Calculated properties

r2SCAN run on Br2 Ga1 In1 (space group Pmma, No. 51) finished: hole mass in the heaviest direction = 4.35 mₑ, holes' distance to the next band at their edge = 1.01 eV, electrons' least distance to the next band, among the states near their edge = 0.77 eV, holes' least distance to the next band, among the states near their edge = 0.98 eV, distance from the electrons' edge to the other spin's = 0.00 eV, distance from the holes' edge to the other spin's = 0.00 eV
r2SCAN run on Ga5 O12 Sc3 (space group Pc, No. 7) finished: hole mass in the heaviest direction = 10.38 mₑ, holes' distance to the next band at their edge = 0.07 eV, electrons' least distance to the next band, among the states near their edge = 1.13 eV, holes' least distance to the next band, among the states near their edge = 0.00 eV, distance from the electrons' edge to the other spin's = 0.00 eV, distance from the holes' edge to the other spin's = 0.00 eV
r²SCAN+rVV10 run on Cl1 Hf1 In1 S4 (space group Pmmn, No. 59) (remark: or more) finished: hole mass in the heaviest direction = 50 mₑ
r²SCAN+rVV10 run on Ag1 Cs1 Te1 (space group P63/mmc, No. 194) finished: hole mass in the heaviest direction = 4.39 mₑ, holes' distance to the next band at their edge = 0.00 eV, electrons' least distance to the next band, among the states near their edge = 0.50 eV, holes' least distance to the next band, among the states near their edge = 0.00 eV
r²SCAN+rVV10 run on As1 I1 Se1 (space group P21/c, No. 14) finished: hole mass in the heaviest direction = 8.091 mₑ, holes' distance to the next band at their edge = 0.69 eV, limited density-of-states mass of the electrons = 0.90 mₑ
r²SCAN+rVV10 run on AuTeI (space group P21/c) finished: hole mass in the heaviest direction = 1.64 mₑ, holes' distance to the next band at their edge = 0.37 eV, electrons' least distance to the next band, among the states near their edge = 0.16 eV, holes' least distance to the next band, among the states near their edge = 0.00 eV, mean mass of the heavier carrier = 0.82 mₑ
r²SCAN+rVV10 run on BiSbO2I2 (space group P4mm) finished: hole mass in the heaviest direction = 15.61 mₑ, density-of-states mass of the holes = 4.35 mₑ, holes' distance to the next band at their edge = 0.34 eV, holes' least distance to the next band, among the states near their edge = 0.16 eV, mean hole mass within the layers = 0.58 mₑ
r2SCAN run on SnGe2O5 (space group P-1) finished: hole mass in the heaviest direction = 8.80 mₑ, holes' distance to the next band at their edge = 0.28 eV, electrons' least distance to the next band, among the states near their edge = 1.63 eV, holes' least distance to the next band, among the states near their edge = 0.13 eV
a calculation of effective masses (r²SCAN on HSE06's structure, without spin-orbit coupling) run on tin(II) tungstate (space group Cc, No. 9) finished: hole mass in the heaviest direction = 1.49 mₑ, holes' distance to the next band at their edge = 1.78 eV, electrons' least distance to the next band, among the states near their edge = 0.61 eV, holes' least distance to the next band, among the states near their edge = 1.55 eV
r²SCAN+D3 run on antimony(III) bromide (space group P31c, No. 159) finished: hole mass in the heaviest direction = 1.243 mₑ, holes' distance to the next band at their edge = 0.37 eV, ratio of the heavier carrier's mean mass to the lighter one's = 1.28, mean mass of the heavier carrier = 1.24 mₑ
r2SCAN run on Mg1 O6 Si2 Zn1 (space group C2/c, No. 15) finished: hole mass in the heaviest direction = 11.38 mₑ, holes' distance to the next band at their edge = 0.39 eV, electrons' least distance to the next band, among the states near their edge = 3.22 eV, holes' least distance to the next band, among the states near their edge = 0.09 eV, distance from the electrons' edge to the other spin's = 0.00 eV, distance from the holes' edge to the other spin's = 0.00 eV
r2SCAN run on lanthanum oxyselenide (space group P-3m1, No. 164) finished: hole mass in the heaviest direction = 3.27 mₑ, density-of-states mass of the holes = 2.44 mₑ, holes' distance to the next band at their edge = 0.00 eV, holes' least distance to the next band, among the states near their edge = 0.00 eV
r²SCAN+rVV10 run on silicon monoarsenide (space group P63/mmc, No. 194) finished: hole mass in the heaviest direction = 0.955 mₑ, holes' distance to the next band at their edge = 1.17 eV, mean mass of the heavier carrier = 0.33 mₑ, contrast between the electrons' and the holes' directions = 21.2
r2SCAN run on HgAl2O4 (space group Fd-3m) finished: hole mass in the heaviest direction = 1.16 mₑ, holes' distance to the next band at their edge = 0.00 eV, electrons' least distance to the next band, among the states near their edge = 2.92 eV, holes' least distance to the next band, among the states near their edge = 0.00 eV, distance from the electrons' edge to the other spin's = 0.00 eV, distance from the holes' edge to the other spin's = 0.00 eV
r²SCAN+rVV10 run on Br2 Cs1 Ge1 I1 (space group P212121, No. 19) finished: hole mass in the heaviest direction = 2.32 mₑ, holes' distance to the next band at their edge = 0.15 eV, electrons' least distance to the next band, among the states near their edge = 0.00 eV, holes' least distance to the next band, among the states near their edge = 0.00 eV, distance from the electrons' edge to the other spin's = 0.00 eV, distance from the holes' edge to the other spin's = 0.00 eV
r2SCAN run on Ag2 Ba1 S2 (space group P-3m1, No. 164) finished: hole mass in the heaviest direction = 1.29 mₑ, holes' distance to the next band at their edge = 0.00 eV, electrons' least distance to the next band, among the states near their edge = 1.62 eV, holes' least distance to the next band, among the states near their edge = 0.00 eV
r²SCAN+rVV10 run on Li1 Mg4 Sb3 (space group R-3m, No. 166) finished: hole mass in the heaviest direction = 1.36 mₑ, holes' distance to the next band at their edge = 0.31 eV, electrons' least distance to the next band, among the states near their edge = 0.00 eV, holes' least distance to the next band, among the states near their edge = 0.22 eV, complexity factor of the electrons = 7.4
r2SCAN run on Ca1 P2 Sn1 (space group I-42d, No. 122) finished: hole mass in the heaviest direction = 1.21 mₑ, holes' distance to the next band at their edge = 0.77 eV, electrons' least distance to the next band, among the states near their edge = 0.00 eV, holes' least distance to the next band, among the states near their edge = 0.68 eV, mean mass of the heavier carrier = 0.88 mₑ
r2SCAN run on Ba2 F2 Mn1 Sb2 Zn1 (space group P-4m2, No. 115) (remark: or more) finished: hole mass in the heaviest direction = 50 mₑ
r2SCAN run on Sr2FeRuO4 (space group I4/mmm) finished: hole mass in the heaviest direction = 13.396 mₑ, holes' distance to the next band at their edge = 0.68 eV
r²SCAN+rVV10 run on Hf1 S5 Se1 Sn2 (space group P3m1, No. 156) (remark: or more) finished: hole mass in the heaviest direction = 50 mₑ
r2SCAN run on I2 Se2 Sn3 (space group R-3m, No. 166) finished: hole mass in the heaviest direction = 0.32 mₑ, holes' distance to the next band at their edge = 1.35 eV, electrons' least distance to the next band, among the states near their edge = 0.72 eV, holes' least distance to the next band, among the states near their edge = 1.11 eV, mean electron mass within the layers in r2SCAN = 0.30 mₑ
r2SCAN run on Hg1 O4 Si2 (space group F-43m, No. 216) finished: hole mass in the heaviest direction = 2.41 mₑ, least vertical distance from the holes' band to the next, near its edge = 2.99 eV, electrons' least distance to the next band, among the states near their edge = 1.90 eV
r2SCAN run on lead zirconate titanate 50/50 (space group I4mm, No. 107) finished: hole mass in the heaviest direction = 1.09 mₑ, holes' distance to the next band at their edge = 0.62 eV, electrons' least distance to the next band, among the states near their edge = 0.17 eV, holes' least distance to the next band, among the states near their edge = 0.50 eV